Simulation summary

- bare TiN(100) slab, reaction C8H17S* + H2 → OctSH + H* at a full inhibitor layer of 1-octanethiol (bound by OctSH → C8H17S* + ½ H2; 5.6 per nm²), slab cell with a surface area of 1.78 nm²: RPBE//r²SCAN+rVV10 (remark: r2SCAN+rVV10 missed its lab check on layers' densities and losses; a higher saddle may lie on the way) ΔE_TS (vs. separated reactants) 1.22 eV, largest barrier from a minimum on the path itself 0.54 eV
- amorphous HfO₂ with 6.7 OH per 100 Å² of surface, reaction HfCl4 → HfCl3* + Cl* at a full inhibitor layer of hexafluoroacetylacetone (enol) (bound by Hhfac + OH* → C5HO2F6* + H2O; 2.5 per nm²), less one molecule per cell,, slab cell with a surface area of 1.19 nm²: HSE06-D3(BJ)//r²SCAN+rVV10 (remark: not checked against measurements; one patch of a glass that a learned potential made; the reference layer relaxed to a lower form) ΔE_TS (vs. separated reactants) -1.23 eV, ΔE‡ (from the adsorbed state) 0.41 eV, shift of the transition-state energy by the inhibitor, inhibited less uninhibited surface, each at its best site 1.14 eV, ΔE, separated reactants → adsorbed products -2.05 eV
- methylated amorphous SiO₂ with 2.8 Si-CH₃/nm² and 1.4 OH/nm² (model of SiOCH), reaction [C9H17N2]* + Ru(tmm)(CO)3 → [C9H17N2]Ru(tmm)(CO)2* + CO (Ru(tmm)(CO)3 = tricarbonyl(trimethylenemethane)ruthenium) at a full inhibitor layer of 1,3-diisopropylimidazol-2-ylidene (bound by IiPr + H* → C9H17N2*; 0.7 per nm²), slab cell with a surface area of 1.45 nm²: ωB97M-V//r²SCAN+rVV10 (remark: not checked against measurements; a higher saddle may lie on the way; from a constrained structure, not a true saddle; one patch of a glass that a learned potential made; the slab may have a lower form) ΔE_TS (vs. separated reactants) 1.89 eV, ΔE‡ (from the adsorbed state) 2.49 eV
- rutile SnO₂(110) terminated by 4.7 terminal and 4.7 bridging OH groups per nm², reaction O-[C3H9Si]* + Ru(EtCp)2 → O-Ru(EtCp)* + [C3H9Si]EtCp (Ru(EtCp)2 = bis(ethylcyclopentadienyl)ruthenium) at a full inhibitor layer of (dimethylamino)trimethylsilane (bound by SiMe3(NMe2) + H* → SiC3H9* + C2H7N; 2.3 per nm²), slab cell with a surface area of 1.29 nm²: HSE06-D3(BJ)//r²SCAN+rVV10 (remark: not checked against measurements; from a constrained structure, not a true saddle; sensitive to the slab's thickness) ΔE_TS (vs. separated reactants) 5.74 eV, ΔE‡ (from the adsorbed state) 6.30 eV
- bare W(110), reaction HfCl4 → HfCl3* + Cl* at a full inhibitor layer of octylphosphonic acid (bound by OctPO3H2 → PC8H18O3* + ½ H2; 5.4 per nm²), 1.48 nm² cell: optB88-vdW//r²SCAN+rVV10 (remark: not checked against measurements; a higher saddle may lie on the way; from a constrained structure, not a true saddle; includes a rearrangement of the surface; the inhibitors move aside, over an unknown barrier) ΔE_TS (vs. separated reactants) 1.93 eV, ΔE‡ (from the adsorbed state) 2.58 eV, shift of the transition-state energy by the inhibitor, inhibited less uninhibited surface, each at its best site 4.37 eV
- clean Mo(110) surface, reaction [C4H7O]* + MoF6 → F* + [C4H7O]MoF5* at a full inhibitor layer of butanal (bound by butanal → C4H7O* + ½ H2; 5.9 per nm²), less one molecule per cell,, slab cell with a surface area of 1.54 nm²: rev-vdW-DF2//r²SCAN+rVV10 (remark: not checked against measurements; from a constrained structure, not a true saddle) ΔE_TS (vs. separated reactants) -0.36 eV
- clean Ru(101̄0) surface, reaction MoOCl4 → MoOCl3* + Cl*, slab cell with a surface area of 0.92 nm²: r²SCAN+rVV10 (remark: this method missed its lab check on barriers; other bonds change too; r2SCAN+rVV10's magnetism here may be an artefact) ΔE_TS (vs. separated reactants) -6.15 eV
- hydroxylated wurtzite ZnO(0001) (5.6 bridging OH/nm²), reaction [C6H6N]* + Ru(EtCp)2 → EtCp* + [C6H6N]Ru(EtCp) (Ru(EtCp)2 = bis(ethylcyclopentadienyl)ruthenium) at a full inhibitor layer of aniline (bound by aniline + OH* → C6H6N* + H2O; 4.9 per nm²), slab cell with a surface area of 1.44 nm²: r²SCAN+rVV10 (remark: not checked against measurements; a surface atom is drawn up, over an unknown barrier; from a constrained structure, not a true saddle; the polar slab has an unscreened field) ΔE_TS (vs. separated reactants) 5.12 eV, ΔE‡ (from the adsorbed state) 5.90 eV
- wz-CoO(0001) with 5.7 bridging OH nm⁻², as a model of the native oxide on cobalt, reaction O-H* + Ru(EtCp)2 → O-Ru(EtCp)* + EtCpH (Ru(EtCp)2 = bis(ethylcyclopentadienyl)ruthenium) at a full inhibitor layer of 3-hexyne (bound by hexyne + H* → C6H11*; 2.8 per nm²), slab cell with a surface area of 1.40 nm²: r²SCAN+rVV10 (remark: not checked against measurements; from a constrained structure, not a true saddle) ΔE_TS (vs. separated reactants) 6.82 eV, ΔE‡ (from the adsorbed state) 7.48 eV, shift of the transition-state energy by the inhibitor, inhibited less uninhibited surface, each at its best site 5.98 eV
- amorphous MoO3 with 4.1 OH per nm² (a model of molybdenum's native oxide), reaction O-H* + HfCl4 → O-HfCl3* + HCl at a full inhibitor layer of ethanol (bound by EtOH + OH* → C2H5O* + H2O; 3.4 per nm²), 1.46 nm² cell: r²SCAN+rVV10 (remark: not checked against measurements; from a constrained structure, not a true saddle; one patch of a glass that a learned potential made) ΔE_TS (vs. separated reactants) -0.66 eV, ΔE‡ (from the adsorbed state) 1.08 eV, shift of the transition-state energy by the inhibitor, inhibited less uninhibited surface, each at its best site 0.02 eV
- a-Si₃N₄ surface bearing 4.3 NH₂ groups and 4.3 NH groups per nm², reaction N-H* + Ru(EtCp)2 → N-Ru(EtCp)* + EtCpH (Ru(EtCp)2 = bis(ethylcyclopentadienyl)ruthenium) at a full inhibitor layer of (3-aminopropyl)triethoxysilane (bound by APTES → SiC9H22NO3* + H*; 1.7 per nm²), less one molecule per cell,, slab cell with a surface area of 1.16 nm²: r²SCAN+rVV10 (remark: not checked against measurements; an unconfirmed saddle; its edge-sharing tetrahedra may be unusually reactive; one patch of a glass that a learned potential made; the slab has a lower form) ΔE_TS (vs. separated reactants) 1.41 eV, ΔE‡ (from the adsorbed state) 2.61 eV, shift of the transition-state energy by the inhibitor, inhibited less uninhibited surface, each at its best site -0.21 eV
- clean Cu(111) surface, reaction [C8H17O3P]H* + RuO4 → [C8H17O3P]ORuO2(OH)* at a full inhibitor layer of octylphosphonic acid (bound by OctPO3H2 → PC8H18O3* + ½ H2; 5.4 per nm²), slab cell with a surface area of 1.48 nm²: optB88-vdW//r²SCAN+rVV10 (remark: not checked against measurements) ΔE_TS (vs. separated reactants) 0.65 eV, ΔE‡ (from the adsorbed state) 1.09 eV, ΔE, separated reactants → adsorbed products -1.02 eV
- bare amorphous Al2O3, reaction [C6H6N]* + Ru(tmm)(CO)3 → [C6H6N]Ru(tmm)(CO)2* + CO (Ru(tmm)(CO)3 = tricarbonyl(trimethylenemethane)ruthenium) at a full inhibitor layer of aniline (bound by aniline → C6H6N* + H*; 2.7 per nm²), less one molecule per cell,, 1.11 nm² cell: r²SCAN+rVV10 (remark: not checked against measurements; from a constrained structure, not a true saddle; one patch of a glass that a learned potential made) ΔE_TS (vs. separated reactants) 1.72 eV, ΔE‡ (from the adsorbed state) 2.70 eV
- hydroxylated monoclinic ZrO2(-111), with 4.5 bridging OH per nm², carrying the product of O-H* + MoOF4 → O-MoOF3* + HF, reaction MoOF3* + H2 → MoHOF2* + HF, 1.33 nm² cell: rev-vdW-DF2//r²SCAN+rVV10 (remark: not checked against measurements; the saddle may be that of another motion) ΔE_TS (vs. separated reactants) 1.15 eV
- OH-terminated hexagonal La₂O₃(0001) at a coverage of 10.0 OH nm⁻², reaction O-H* + MoO2Cl2 → O-MoOCl2(OH)*, slab cell with a surface area of 1.20 nm²: ωB97M-V//r²SCAN+rVV10 (remark: r2SCAN+rVV10 missed its lab check on barriers; a higher saddle may lie on the way; other bonds change too; the saddle may be that of another motion; the slab has a lower form; the surface has many forms, and lower ones may exist) ΔE_TS (vs. separated reactants) -2.17 eV
- amorphous Ta₂O₅ with 4.7 OH per 100 Å² of surface, reaction [C4H9S]* + MoCl5 → Cl* + [C4H9S]MoCl4 at a full inhibitor layer of butanethiol (bound by BuSH + OH* → C4H9S* + H2O; 3.1 per nm²), less one molecule per cell,, slab cell with a surface area of 1.27 nm²: r²SCAN+rVV10 (remark: not checked against measurements; one patch of a glass that a learned potential made; the slab has a lower form) ΔE_TS (vs. separated reactants) -1.43 eV, ΔE‡ (from the adsorbed state) 0.07 eV, ΔE, separated reactants → adsorbed products -1.50 eV, E(separated products) − E(separated reactants) -0.60 eV
- model Ru native oxide: disordered RuO₂ overlayer on Ru(0001), 3.8 OH per nm², reaction Ru(chd)(CO)3 → C9H7O3Ru* + H* (by C-H scission; Ru(chd)(CO)3 = tricarbonyl(1,3-cyclohexadiene)ruthenium), slab cell with a surface area of 1.57 nm²: r²SCAN+rVV10 (remark: this method missed its lab check on barriers; one patch of a glass that a learned potential made) ΔE_TS (vs. separated reactants) 0.07 eV